[HSE06 hybrid DFT] NaInS2 (P2): calculated least direct gap = 1.39 eV